Compound  Functional  Remark  Result
SiO2(001) (I-42d) covered by SrSe(100)  r2SCAN+rVV10  -  shortest interatomic distance across the interface 2.24 Å
Sn(110) on CuInS2(101)  r2SCAN+rVV10 with HSE06 band edges  this method failed a lab check: a barrier's change between two metals on one substrate  Schottky barrier to the conduction band 0.433 eV; Schottky barrier to the valence band 0.756 eV
InP(110) covered by CuSe2(010)  r2SCAN+rVV10  this method failed a lab check: work of separation  work of interfacial separation 0.523 J m-2
P63/mmc Mg(10-10) on I41/amd TiO2(101)  r2SCAN+rVV10  this method failed a lab check: work of separation  work of interfacial separation 1.42 J m-2
Cu2CdSiTe4(103) covered by LaCuO2(01-12), fit 2  r2SCAN+rVV10  -  work of interfacial separation 0.852 J m-2; shortest interatomic distance across the interface 1.67 Å; interface dipole Δ -1.64 eV
Pd(100) on MgSiAs2(110)  r2SCAN+rVV10 with HSE06 band edges  this method failed a lab check: a barrier's change between two metals on one substrate  Schottky barrier to the conduction band 0.665 eV; Schottky barrier to the valence band 1.09 eV
Cu host with Pb solute at T = 400 K  r2SCAN meta-GGA  -  ΔG_seg at grain boundaries -0.914 eV; GB segregation energy at the energetically preferred site -1.33 eV; solute misfit volume 14.3 Å³
vertical WSTe/WSeTe heterostructure of monolayers  r2SCAN+rVV10 with HSE06 band edges  this method failed a lab check: barrier for holes  valence band lineup (WSeTe measured from WSTe) -0.0398 eV